Computed values

[PBEsol] Y5RuAg4 (P4/mmm): bulk modulus K = 83 GPa
[PBEsol] orthorhombic Au5Pd4 (Immm): bulk modulus K = 189 GPa
[PET-OMat-S (machine-learned potential)] Zr5TaRu8AlGa (P2/m): bulk modulus K = 189 GPa
[PBEsol] Zr2TiN2 (C2/m): bulk modulus K = 205 GPa